{"formula": "K2Y2SnS6", "sg": "C2/m, no. 12", "xc": "r2SCAN+rVV10 shifted to the HSE06 gap", "n∞": 2.22, "electronic contribution to the dielectric constant": 4.92, "index of refraction n for 589 nm light": 2.37, "zero-frequency electronic birefringence Δn(0)": 0.172, "birefringence value (Δn) at λ = 589 nm": 0.266, "direct-transition absorption onset at α = 1 × 10⁴ cm⁻¹ [eV]": 2.72}
{"formula": "NaLaRu2O8", "sg": "P1, no. 1", "xc": "r2SCAN shifted to the HSE06 gap", "n∞": 2.34, "electronic contribution to the dielectric constant": 5.50, "index of refraction n for 589 nm light": 2.58, "zero-frequency electronic birefringence Δn(0)": 0.111, "birefringence value (Δn) at λ = 589 nm": 0.182, "direct-transition absorption onset at α = 1 × 10⁴ cm⁻¹ [eV]": 2.46}
{"formula": "C15H13NO3", "sg": "P-1, no. 2", "xc": "r2SCAN+rVV10 shifted to the HSE06 gap", "n∞": 1.86, "electronic contribution to the dielectric constant": 3.46, "index of refraction n for 589 nm light": 1.97, "zero-frequency electronic birefringence Δn(0)": 0.542, "birefringence value (Δn) at λ = 589 nm": 0.713, "direct-transition absorption onset at α = 1 × 10⁴ cm⁻¹ [eV]": 2.56}
{"formula": "EuBr2", "sg": "P-3m1, no. 164", "xc": "r2SCAN+rVV10 shifted to the HSE06 gap", "n∞": 1.79, "electronic contribution to the dielectric constant": 3.20, "index of refraction n for 589 nm light": 1.84, "zero-frequency electronic birefringence Δn(0)": 0.089, "birefringence value (Δn) at λ = 589 nm": 0.116, "νd": 18}
{"formula": "Mn2Sb2O7", "sg": "P3121", "xc": "r2SCAN+U shifted to the HSE06 gap", "n∞": 1.94, "electronic contribution to the dielectric constant": 3.78, "index of refraction n for 589 nm light": 1.99, "zero-frequency electronic birefringence Δn(0)": 0.011, "birefringence value (Δn) at λ = 589 nm": 0.009, "direct-transition absorption onset at α = 1 × 10⁴ cm⁻¹ [eV]": 3.62}
{"formula": "FeP3O9", "sg": "P-1, no. 2", "xc": "r2SCAN+U shifted to the HSE06 gap", "n∞": 1.69, "electronic contribution to the dielectric constant": 2.86, "index of refraction n for 589 nm light": 1.72, "zero-frequency electronic birefringence Δn(0)": 0.098, "birefringence value (Δn) at λ = 589 nm": 0.125, "νd": 25}
{"formula": "Na2CrBr4", "sg": "C2/m, no. 12", "xc": "r2SCAN+U+rVV10 shifted to the HSE06 gap", "n∞": 1.73, "electronic contribution to the dielectric constant": 3.01, "index of refraction n for 589 nm light": 1.77, "zero-frequency electronic birefringence Δn(0)": 0.063, "birefringence value (Δn) at λ = 589 nm": 0.070, "νd": 29}
{"formula": "C12HNF10", "sg": "C2, no. 5", "xc": "r2SCAN+rVV10 shifted to the HSE06 gap", "n∞": 1.73, "electronic contribution to the dielectric constant": 2.98, "index of refraction n for 589 nm light": 1.77, "zero-frequency electronic birefringence Δn(0)": 0.399, "birefringence value (Δn) at λ = 589 nm": 0.456, "νd": 20}
{"formula": "Tb(OH)2Br", "sg": "P21/m, no. 11", "xc": "r2SCAN+rVV10 shifted to the HSE06 gap", "n∞": 1.90, "electronic contribution to the dielectric constant": 3.61, "index of refraction n for 589 nm light": 1.93, "zero-frequency electronic birefringence Δn(0)": 0.074, "birefringence value (Δn) at λ = 589 nm": 0.077, "νd": 42}
{"formula": "Na2Li2PaSe4", "sg": "C2/m", "xc": "r2SCAN shifted to the HSE06 gap", "n∞": 2.12, "electronic contribution to the dielectric constant": 4.51, "index of refraction n for 589 nm light": 2.22, "zero-frequency electronic birefringence Δn(0)": 0.107, "birefringence value (Δn) at λ = 589 nm": 0.137, "direct-transition absorption onset at α = 1 × 10⁴ cm⁻¹ [eV]": 2.66}
{"formula": "BiGa2OF7", "sg": "Imm2, no. 44", "xc": "r2SCAN shifted to the HSE06 gap+SOC", "n∞": 1.62, "electronic contribution to the dielectric constant": 2.64, "index of refraction n for 589 nm light": 1.65, "zero-frequency electronic birefringence Δn(0)": 0.034, "birefringence value (Δn) at λ = 589 nm": 0.039, "νd": 37}
{"formula": "CuPtCl4", "sg": "C2/c, no. 15", "xc": "r2SCAN+rVV10 shifted to the HSE06 gap", "n∞": 2.32, "electronic contribution to the dielectric constant": 5.39, "index of refraction n for 589 nm light": 2.09, "zero-frequency electronic birefringence Δn(0)": 0.154, "birefringence value (Δn) at λ = 589 nm": 0.486, "direct-transition absorption onset at α = 1 × 10⁴ cm⁻¹ [eV]": 1.65}
{"formula": "Na3YNp2S6", "sg": "C2/m, no. 12", "xc": "r2SCAN shifted to the HSE06 gap", "n∞": 2.42, "electronic contribution to the dielectric constant": 5.87, "index of refraction n for 589 nm light": 2.78, "zero-frequency electronic birefringence Δn(0)": 0.396, "birefringence value (Δn) at λ = 589 nm": 0.731, "direct-transition absorption onset at α = 1 × 10⁴ cm⁻¹ [eV]": 1.77}
{"formula": "Li3SnSiO4(BO3)", "sg": "P21/m, no. 11", "xc": "r2SCAN shifted to the HSE06 gap", "n∞": 1.65, "electronic contribution to the dielectric constant": 2.71, "index of refraction n for 589 nm light": 1.66, "zero-frequency electronic birefringence Δn(0)": 0.056, "birefringence value (Δn) at λ = 589 nm": 0.058, "νd": 61}
{"formula": "SrZnIrO5", "sg": "C2/c, no. 15", "xc": "r2SCAN shifted to the HSE06 gap", "n∞": 2.80, "electronic contribution to the dielectric constant": 7.85, "index of refraction n for 589 nm light": 3.91, "zero-frequency electronic birefringence Δn(0)": 0.193, "birefringence value (Δn) at λ = 589 nm": 0.696, "direct-transition absorption onset at α = 1 × 10⁴ cm⁻¹ [eV]": 1.62}
{"formula": "Tl3Er2TmTe6", "sg": "C2/m", "xc": "r2SCAN+rVV10 shifted to the HSE06 gap", "n∞": 3.01, "electronic contribution to the dielectric constant": 9.03, "index of refraction n for 589 nm light": 3.47, "zero-frequency electronic birefringence Δn(0)": 0.091, "birefringence value (Δn) at λ = 589 nm": 0.095, "direct-transition absorption onset at α = 1 × 10⁴ cm⁻¹ [eV]": 2.44}
{"formula": "FrBaTaS4", "sg": "P21/m", "xc": "r2SCAN+rVV10 shifted to the HSE06 gap", "n∞": 2.14, "electronic contribution to the dielectric constant": 4.57, "index of refraction n for 589 nm light": 2.24, "zero-frequency electronic birefringence Δn(0)": 0.063, "birefringence value (Δn) at λ = 589 nm": 0.079, "νd": 15}
{"formula": "Ba2LuInSe5", "sg": "Cmc21, no. 36", "xc": "r2SCAN+rVV10 shifted to the HSE06 gap", "n∞": 2.47, "electronic contribution to the dielectric constant": 6.11, "index of refraction n for 589 nm light": 2.71, "zero-frequency electronic birefringence Δn(0)": 0.063, "birefringence value (Δn) at λ = 589 nm": 0.057, "direct-transition absorption onset at α = 1 × 10⁴ cm⁻¹ [eV]": 2.20}
{"formula": "8H hexagonal perovskite Ba2CrTaO6", "xc": "r2SCAN+U shifted to the HSE06 gap", "n∞": 2.12, "electronic contribution to the dielectric constant": 4.48, "index of refraction n for 589 nm light": 2.17, "zero-frequency electronic birefringence Δn(0)": 0.025, "birefringence value (Δn) at λ = 589 nm": 0.032, "νd": 29}
{"formula": "Ca2FeTaO6", "sg": "P21/m, no. 11", "xc": "r2SCAN+U shifted to the HSE06 gap", "n∞": 2.11, "electronic contribution to the dielectric constant": 4.44, "index of refraction n for 589 nm light": 2.18, "zero-frequency electronic birefringence Δn(0)": 0.008, "birefringence value (Δn) at λ = 589 nm": 0.018, "νd": 21}
{"formula": "NaTlMg2F6", "sg": "P4/mmm", "xc": "r2SCAN shifted to the HSE06 gap", "n∞": 1.59, "electronic contribution to the dielectric constant": 2.54, "index of refraction n for 589 nm light": 1.61, "zero-frequency electronic birefringence Δn(0)": 0.012, "birefringence value (Δn) at λ = 589 nm": 0.015, "νd": 41}
{"formula": "Rb2TlRhBr6", "sg": "Fm-3m, no. 225", "xc": "r2SCAN+rVV10 shifted to the HSE06 gap", "n∞": 2.41, "electronic contribution to the dielectric constant": 5.83, "index of refraction n for 589 nm light": 3.49, "direct-transition absorption onset at α = 1 × 10⁴ cm⁻¹ [eV]": 1.97, "calculated absorption onset relative to the band gap [eV]": 0.01, "direct-transition absorption onset at α = 10 × 10⁴ cm⁻¹ [eV]": 2.06}
{"formula": "TlAcW2O8", "sg": "C2/c, no. 15", "xc": "r2SCAN shifted to the HSE06 gap", "n∞": 2.12, "electronic contribution to the dielectric constant": 4.51, "index of refraction n for 589 nm light": 2.18, "zero-frequency electronic birefringence Δn(0)": 0.059, "birefringence value (Δn) at λ = 589 nm": 0.065, "νd": 28}
{"formula": "Cs2NiFeS4", "sg": "Fddd, no. 70", "xc": "r2SCAN+rVV10 shifted to the HSE06 gap", "n∞": 2.49, "electronic contribution to the dielectric constant": 6.21, "index of refraction n for 589 nm light": 2.53, "zero-frequency electronic birefringence Δn(0)": 0.713, "birefringence value (Δn) at λ = 589 nm": 0.397, "direct-transition absorption onset at α = 1 × 10⁴ cm⁻¹ [eV]": 1.65}
{"formula": "NH4NaNi3(P2O7)2·2H2O", "sg": "C2/c, no. 15", "xc": "r2SCAN+U shifted to the HSE06 gap", "n∞": 1.61, "electronic contribution to the dielectric constant": 2.58, "index of refraction n for 589 nm light": 1.62, "zero-frequency electronic birefringence Δn(0)": 0.007, "birefringence value (Δn) at λ = 589 nm": 0.007, "νd": 70}
{"formula": "Li4MnCl6F", "sg": "I-4m2", "xc": "r2SCAN+U shifted to the HSE06 gap", "n∞": 1.81, "electronic contribution to the dielectric constant": 3.27, "index of refraction n for 589 nm light": 1.51, "zero-frequency electronic birefringence Δn(0)": 0.084, "birefringence value (Δn) at λ = 589 nm": 0.383, "direct-transition absorption onset at α = 1 × 10⁴ cm⁻¹ [eV]": 1.54}
{"formula": "CsNaTlSb", "sg": "R3m, no. 160", "xc": "r2SCAN shifted to the HSE06 gap+SOC", "n∞": 3.27, "electronic contribution to the dielectric constant": 10.7, "index of refraction n for 589 nm light": 3.59, "zero-frequency electronic birefringence Δn(0)": 0.632, "birefringence value (Δn) at λ = 589 nm": 0.797, "direct-transition absorption onset at α = 1 × 10⁴ cm⁻¹ [eV]": 0.96}
{"formula": "Se2Cl2", "sg": "P21/c, no. 14", "xc": "r2SCAN+rVV10 shifted to the HSE06 gap", "n∞": 2.16, "electronic contribution to the dielectric constant": 4.65, "index of refraction n for 589 nm light": 2.29, "zero-frequency electronic birefringence Δn(0)": 0.390, "birefringence value (Δn) at λ = 589 nm": 0.494, "νd": 10}
{"formula": "Cs4H2S", "sg": "I-42d, no. 122", "xc": "r2SCAN+rVV10 shifted to the HSE06 gap", "n∞": 1.83, "electronic contribution to the dielectric constant": 3.37, "index of refraction n for 589 nm light": 1.91, "zero-frequency electronic birefringence Δn(0)": 0.039, "birefringence value (Δn) at λ = 589 nm": 0.053, "νd": 15}
{"formula": "GeO2N", "sg": "Pm", "xc": "r2SCAN+rVV10 shifted to the HSE06 gap", "n∞": 1.63, "electronic contribution to the dielectric constant": 2.65, "index of refraction n for 589 nm light": 1.64, "zero-frequency electronic birefringence Δn(0)": 0.070, "birefringence value (Δn) at λ = 589 nm": 0.073, "νd": 53}
{"formula": "hexagonal HgO", "xc": "r2SCAN+rVV10 shifted to the HSE06 gap", "n∞": 2.35, "electronic contribution to the dielectric constant": 5.53, "index of refraction n for 589 nm light": 2.48, "zero-frequency electronic birefringence Δn(0)": 0.146, "birefringence value (Δn) at λ = 589 nm": 0.156, "direct-transition absorption onset at α = 1 × 10⁴ cm⁻¹ [eV]": 2.74, "measured": "HgO (montroydite, Pnma): size of the birefringence = 0.28 (at 671 nm, greatest minus least index, Li light); HgO (montroydite, orthorhombic, Pnma): refractive index = 2.5 (at 589 nm, single value)"}
{"formula": "La9Sb16Br3", "sg": "P63/m, no. 176", "xc": "r2SCAN+rVV10 shifted to the HSE06 gap", "n∞": 6.02, "electronic contribution to the dielectric constant": 36.2, "index of refraction n for 589 nm light": 2.66, "zero-frequency electronic birefringence Δn(0)": 2.519, "birefringence value (Δn) at λ = 589 nm": 0.019, "direct-transition absorption onset at α = 1 × 10⁴ cm⁻¹ [eV]": 0.43}